First-principles data

r²SCAN gives Al_Ge (site 1 of 3) in La2Ni3MnGe4 [P-4m2] (1 of 16 replaced) a lattice constant a of 4.184 Å, a lattice constant c of 10.11 Å, a mean distance from the doped site to its 4 nearest neighbours of 2.442 Å and a change in volume per atom of 0.045 %.
rVV10 gives CaGe3S4 [Pm] a lattice constant a of 4.077 Å, a lattice constant b of 3.890 Å and a lattice constant c of 11.30 Å.
r²SCAN gives Sc6ZnIn [P4/mmm] a lattice constant a of 4.465 Å and a lattice constant c of 8.885 Å.
r²SCAN predicts that Ta3Au [P4/mmm] has a lattice constant a of 3.376 Å, a lattice constant c of 6.244 Å, a density of 17.26 g/cm³, a mean distance to the nearest neighbour of 2.838 Å and a shortest distance between two atoms of 2.824 Å.
r²SCAN predicts that TiV5W2 [I4/mmm] has a lattice constant a of 6.120 Å and a lattice constant c of 6.106 Å.
HSE06 gives Ba3Ti2SnO9 [Cmm2] a lattice constant a of 5.666 Å, a lattice constant b of 17.00 Å and a lattice constant c of 4.130 Å.
r²SCAN+D3(BJ) predicts that As_S (site 3 of 3) in TiPtS3Te [P3m1] (x_As = 8.33%) has a lattice constant a of 3.559 Å, a lattice constant c of 11.46 Å, a mean distance from the doped site to its 3 nearest neighbours of 2.481 Å and a change in volume per atom of -0.170 %.
PBEsol predicts that Pb substituting for Al in MoPd6Al [P4/mmm] (1 in 4) has a lattice constant a of 3.875 Å, a lattice constant c of 7.833 Å, a mean distance from the doped site to its 12 nearest neighbours of 2.831 Å and a change in volume per atom of 1.965 %.
r²SCAN predicts that Ba6Sr8Ca [R-3] has a lattice constant a of 10.82 Å, a lattice constant c of 26.51 Å, a density of 2.901 g/cm³, a mean distance to the nearest neighbour of 4.130 Å and a shortest distance between two atoms of 4.021 Å.
HSE06 predicts that As substituting for S (site 3 of 4) in Ca2GeS4 [P21] (1 in 16) has a lattice constant a of 6.578 Å, a lattice constant b of 6.788 Å, a lattice constant c of 7.716 Å, a mean distance from the doped site to its nearest neighbour of 2.371 Å and a change in volume per atom of 1.203 %.
r²SCAN predicts that S_O (next to 1 Zn) in Sr2CoZnO2Se2 [Cm] (1 of 8 replaced) has a lattice constant a of 7.017 Å, a lattice constant b of 4.046 Å, a lattice constant c of 11.84 Å, a mean distance from the doped site to its nearest neighbour of 2.209 Å and a change in volume per atom of 3.253 %.
PBEsol gives ZrMn2P2 [I4/mmm] a lattice constant a of 3.796 Å, a lattice constant c of 8.999 Å, a density of 6.737 g/cm³, a mean distance to the nearest neighbour of 2.336 Å and a shortest distance between two atoms of 2.189 Å.
r²SCAN gives Na substituting for In (7-fold site) in Pd3In7 [Im-3m] (1 in 28) a lattice constant a of 9.506 Å, a mean distance from the doped site to its 7 nearest neighbours of 3.058 Å and a change in volume per atom of 0.197 %.
r²SCAN predicts that Mn_Si (site 1 of 7) in 21R-SiC [R3m] (x_Mn = 3.57%) has a lattice constant a of 3.082 Å, a lattice constant c of 53.00 Å, a mean distance from the doped site to its 4 nearest neighbours of 1.962 Å and a change in volume per atom of 0.480 %.
r²SCAN predicts that Zr4GaSi [I422] has a lattice constant a of 6.653 Å and a lattice constant c of 5.387 Å.
r²SCAN predicts that Fe3Ni4Ga [I4/mmm] has a lattice constant a of 3.626 Å and a lattice constant c of 13.89 Å.